Computed values

PET-MAD-S 1.6 (machine-learned potential) gives C1 Hf1 In1 Ta1 [P6̄m2, #187] an elastic constant C44 of 84.59 GPa, a Poisson's ratio (Hill average) of 0.237, a longitudinal speed of sound in a polycrystal of 4.356 km/s, a transverse speed of sound in a polycrystal of 2.557 km/s and an elastic Debye temperature of 331.1 K.
DFT-LDA predicts that As1 In6 P2 Sb3 [P3m1, #156] has an elastic constant C44 of 20.59 GPa, a Poisson's ratio (Hill average) of 0.297, a Vickers hardness (empirical estimate) of 3.831 GPa, a longitudinal speed of sound in a polycrystal of 3.975 km/s, a transverse speed of sound in a polycrystal of 2.136 km/s and an elastic Debye temperature of 229.4 K.
vdW-DF3-opt2 predicts that Ba1 Cs1 Hg1 Sb1 [F4̄3m, #216] has an elastic constant C44 of 15.96 GPa, a Poisson's ratio (Hill average) of 0.264, a longitudinal speed of sound in a polycrystal of 2.508 km/s, a transverse speed of sound in a polycrystal of 1.419 km/s and an elastic Debye temperature of 138.9 K.
DFT (PBEsol) predicts that In3 P2 Sb1 [I4̄m2, #119] has an elastic constant C44 of 33.94 GPa, a Poisson's ratio (Hill average) of 0.298, a Vickers hardness (empirical estimate) of 3.994 GPa, a longitudinal speed of sound in a polycrystal of 4.213 km/s, a transverse speed of sound in a polycrystal of 2.261 km/s and an elastic Debye temperature of 246.8 K.
PET-OMat-S (machine-learned potential) gives Ni1 Rh1 Y2 [P4/mmm, #123] an elastic constant C44 of 32.03 GPa, a Poisson's ratio (Hill average) of 0.327, a longitudinal speed of sound in a polycrystal of 4.427 km/s, a transverse speed of sound in a polycrystal of 2.245 km/s and an elastic Debye temperature of 277.1 K.
PET-OMat-S (machine-learned potential) predicts that In2 Ti5 W1 [I4/mmm, #139] has an elastic constant C44 of 71.85 GPa, a Poisson's ratio (Hill average) of 0.306, a longitudinal speed of sound in a polycrystal of 4.826 km/s, a transverse speed of sound in a polycrystal of 2.552 km/s and an elastic Debye temperature of 324.2 K.
Stillinger-Weber (force field) predicts that Hg5 S2 Se2 Te1 [R3m, #160] has an elastic constant C44 of 17.39 GPa, a Poisson's ratio (Hill average) of 0.348, a longitudinal speed of sound in a polycrystal of 3.110 km/s, a transverse speed of sound in a polycrystal of 1.500 km/s and an elastic Debye temperature of 165.7 K.
PET-OMat-S (machine-learned potential) predicts that BeZn2HgTe4 [P-42m] has an elastic constant C44 of 28.82 GPa, a Poisson's ratio (Hill average) of 0.289, a longitudinal speed of sound in a polycrystal of 3.463 km/s, a transverse speed of sound in a polycrystal of 1.887 km/s and an elastic Debye temperature of 203.2 K.
PET-OMAD-S (machine-learned potential) predicts that Al5P4Sb [I-4m2] has an elastic constant C44 of 48.74 GPa, a Poisson's ratio (Hill average) of 0.291, a Vickers hardness (empirical estimate) of 5.510 GPa, a longitudinal speed of sound in a polycrystal of 6.558 km/s, a transverse speed of sound in a polycrystal of 3.561 km/s and an elastic Debye temperature of 422.4 K.
PET-OMat-S+D3(BJ) (machine-learned potential) gives Cs2 F5 Mo1 O1 [I4mm, #107] an elastic constant C44 of 4.43 GPa, a Poisson's ratio (Hill average) of 0.357, a longitudinal speed of sound in a polycrystal of 2.281 km/s, a transverse speed of sound in a polycrystal of 1.074 km/s and an elastic Debye temperature of 129.0 K.
PET-OMAD-S (machine-learned potential) gives Cd1 Se1 Te3 Zn3 [R3m, #160] an elastic constant C44 of 18.32 GPa, a highest zone-centre vibration of the computed cell of 185.6 cm⁻¹, a Poisson's ratio (Hill average) of 0.314, a longitudinal speed of sound in a polycrystal of 3.673 km/s, a transverse speed of sound in a polycrystal of 1.912 km/s and an elastic Debye temperature of 209.7 K.
PET-OMat-S (machine-learned potential) gives Ba3 S6 Ti2 [I4/mmm, #139] an elastic constant C44 of 19.19 GPa, a Poisson's ratio (Hill average) of 0.280, a longitudinal speed of sound in a polycrystal of 4.485 km/s, a transverse speed of sound in a polycrystal of 2.478 km/s and an elastic Debye temperature of 276.3 K.
PET-OMAD-S (machine-learned potential) gives Al2 Ir1 Nb1 [P4/mmm, #123] an elastic constant C44 of 122.0 GPa, a Poisson's ratio (Hill average) of 0.286, a longitudinal speed of sound in a polycrystal of 5.597 km/s, a transverse speed of sound in a polycrystal of 3.062 km/s and an elastic Debye temperature of 413.3 K.
PET-OMat-S (machine-learned potential) gives Bi1 O1 Se1 [I4/mmm, #139] an elastic constant C44 of 3.61 GPa and a Poisson's ratio (Hill average) of 0.392.
SevenNet-0 (machine-learned potential) gives LiAgMoO4 [I-4] an elastic constant C44 of 10.88 GPa, a Poisson's ratio (Hill average) of 0.382, a longitudinal speed of sound in a polycrystal of 3.377 km/s, a transverse speed of sound in a polycrystal of 1.478 km/s and an elastic Debye temperature of 194.7 K.
MACE-MPA-0 (machine-learned potential) gives Ga1 In1 S6 Zn3 [R3m, #160] an elastic constant C44 of 20.85 GPa, a Poisson's ratio (Hill average) of 0.325, a longitudinal speed of sound in a polycrystal of 4.752 km/s, a transverse speed of sound in a polycrystal of 2.419 km/s and an elastic Debye temperature of 291.4 K.